Computed values

* Ru2IrSi3 (P4/mmm), (101) surface, 8.4 Å film: HSE06 hybrid DFT work function 4.47 eV
* AlAuTi (I4mm, no. 107), (100)-oriented surface, 8.8 Å thick: v2-sregTM work function 3.94 eV